Calculated properties

Cd4Cl3FAt4 (I-42m) by BEEF-vdW => E_form -0.9 eV per atom
TiMoNbIr (F-43m) by r2SCAN => E_form -0.4 eV per atom
Zr3S3Se2Te (P3m1) by LDA (remark: doubtful: it includes the strain energy of another functional's geometry) => E_form -1.4 eV per atom
NiCo2Pt (P4/mmm) by r2SCAN => E_form -0.1 eV per atom
ZrW2S2Se4 (C2) by rev-vdW-DF2 (remark: doubtful: it includes the strain energy of another functional's geometry) => E_form -0.7 eV per atom
HfSn2Se6 (R-3) by rVV10 => E_form -0.6 eV per atom
SrMgZnAl2 (I-4m2) by r²SCAN+D3(BJ) (remark: doubtful: it includes the strain energy of another functional's geometry) => E_form -0.2 eV per atom
Y4Te3 (R-3m) by PBEsol => E_form -1.1 eV per atom